Simulation summary

Crystal; Space group; Theory; Permittivity at 633 nm (ε1); Permittivity at 633 nm (ε2)
SnThZr2; Cmcm, orthorhombic; DFT (r2SCAN); 0.14; 23